DFT results

spin-polarized r2SCAN+rVV10 on geometries relaxed without spin gives a shorted capacitor of wurtzite Al0.75Y0.25N (0001) between Ta-ended TaC(111) electrodes (8 cation planes thick, ordered alloy with zigzag chains of the rarer cation, rock-salt TaC strained to fit the film, abrupt single-domain model) (remark: the same calculation in r2SCAN+rVV10 missed its lab check; the electrode is strained by up to 6.2%; includes any change in the interface's bonding) a change in electron barrier height on polarisation reversal (pointing away from the electrode minus towards it) of -0.33 eV.
RPBE on r2SCAN+rVV10 geometries gives a shorted capacitor of polar (Pca21) HfO2 (001) between W(110) electrodes (8 cation planes thick, bcc W strained to fit the film, abrupt single-domain model, polarization counted from cubic fluorite, with 1 O added for each outermost cation at its top interface, at the top electrode) (remark: the same calculation in r2SCAN+rVV10 missed its lab check; includes any change in the interface's bonding) a change in electron barrier height on polarisation reversal (pointing away from the electrode minus towards it) of 0.28 eV.
spin-polarized r2SCAN+rVV10 on geometries relaxed without spin predicts that a short-circuited RuAl(110)/Hf0.5Zr0.5O2(001)/RuAl(110) capacitor with a ferroelectric Pca2_1 film (8 cation planes thick, ordered alloy, CsCl-type RuAl strained to fit the film, abrupt single-domain model, polarization counted from cubic fluorite, with 1/2 O added for each outermost cation at its top interface, at the top electrode) (remark: the same calculation in r2SCAN+rVV10 missed its lab check; includes any change in the interface's bonding) has a change in electron barrier height on polarisation reversal (pointing away from the electrode minus towards it) of 0.02 eV.
LDA on r2SCAN+rVV10 geometries gives a shorted capacitor of polar (Pca21) Hf0.5Zr0.5O2 (001) between Mo(110) electrodes (8 cation planes thick, ordered alloy, bcc Mo strained to fit the film, abrupt single-domain model, polarization counted from cubic fluorite, with Ta in place of the metal of the electrode's first plane at its top interface, at the top electrode) (remark: the same calculation in r2SCAN+rVV10 missed its lab check; includes any change in the interface's bonding) a change in electron barrier height on polarisation reversal (pointing away from the electrode minus towards it) of 0.08 eV.